Computed values

crystal	space group	case	method	remark	result
Ba3SrF4Cl4	I4mm	-	SevenNet-l3i5+D3(BJ) (machine-learned potential)	-	transverse speed of sound in a polycrystal 2.025 km/s; elastic Debye temperature 238.6 K
cubic diamond (C)	-	(111) face, hydrogen-terminated film, 10.3 Å thick	GGA-PBEsol	-	ionization potential 3.6 eV
AgCoSi4	R-3m	-	SevenNet-0 (machine-learned potential)	doubtful: it relaxed to a cell whose proportions differ from the given one's by over 8%	energy of formation -0.1 eV per atom
Ga3PAs2	Imm2	(100) face, film 7.9 angstroms in thickness	GGA-PBEsol	-	mean distance to the nearest neighbour 2.370 Å; distance between the film's outermost nuclei 6.516 Å; shortest distance between two atoms 2.325 Å